{"formula": "ethanethiol on the clean Ru(10-10) surface", "case": "molecular adsorption, coverage 1.09 nm⁻²", "xc": "r²SCAN+rVV10", "remark": "at best metastable, as a reacted form is lower in r2SCAN+rVV10", "adsorbate net charge from Bader analysis [e]": 0.02, "adsorption-induced work function change [eV]": -1.06}